Compound	Symmetry	System	Method	Remark	Binding energy of interstitial O to the vacancy (positive if they attract, without zero-point energy) [eV]	Binding energy of interstitial O to the vacancy (positive if they attract, with zero-point energy from r2SCAN) [eV]
cubic ZrC (zirconium carbide)	Fm-3m	O at a vacancy trap on the Zr sublattice, O coordinated to 5 Zr, host C in off-lattice positions	r2SCAN+rVV10 on rescaled r2SCAN geometries	not checked against measurements; the lone vacancy reconstructs, with host C displaced off the lattice sites	4.56	4.55
tetragonal Ti2CN	I4_1/amd	O at a vacancy trap on the Ti sublattice, O coordinated to 5 Ti, host C in off-lattice positions	RPBE on rescaled r2SCAN geometries	not checked against measurements; the lowest interstitial has a host atom off its site, which may take a high barrier to reach; in the undisturbed crystal it would dissolve less, bind to vacancies much more strongly and perhaps move faster	3.97	3.97